Simulation summary

1. ZnTi2O4 (R3m, No. 160): r2SCAN magnetization M 0.00 μB/atom
2. AgI (C2/c, No. 15): HSE06+D3 magnetization M 0.00 μB/atom
3. LuGaAs2 (P3m1): r2SCAN+rVV10 magnetization M 0.00 μB/atom
4. La3C12As2 (P-3m1, No. 164): r2SCAN+D4 magnetization M 0.00 μB/atom
5. Ba5Bi3O (I4/mcm, No. 140): r2SCAN+rVV10 magnetization M 0.00 μB/atom
6. Mn5Sc3Ti4O16 (P2): r2SCAN magnetization M 0.43 μB/atom
7. Zn3BeTe4 (P63mc): r2SCAN+rVV10 magnetization M 0.00 μB/atom
8. Cs2NiO2 (I4/mmm, No. 139): r2SCAN+rVV10 magnetization M 0.00 μB/atom
9. HoAlTeO6 (P312, No. 149): r2SCAN+rVV10 (remark: 4f moments left out) magnetization M 0.00 μB/atom
10. Cu4TaW3O16 (P1, No. 1): r2SCAN (remark: the magnetic order is undecided) magnetization M 0.04 μB/atom
11. Pb16PdZr3Ti12O48 (I4mm, No. 107): r2SCANh magnetization M 0.00 μB/atom
12. In2SeS2 (R3m, No. 160): r2SCAN+rVV10 magnetization M 0.00 μB/atom